First-principles data

With HISS, we obtain for an O vacancy with 2 N in place of 2 O beside it near the interface of amorphous Al2O3 on β-Ga2O3(-201) (1.1 Å into the β-Ga2O3 from interface 1) (remark: one site in one model; shallow levels aren't counted; involves a charge at which two N have bonded as N2 or its anion; the defect moves or rebonds away from this site; includes a wider rearrangement of the stack; a broken-symmetry spin state) a thermodynamically stable charge state with Fermi level at the valence band edge of β-Ga2O3 of 6 e and a favored defect charge state with the Fermi level at E_C of β-Ga2O3 of -2 e.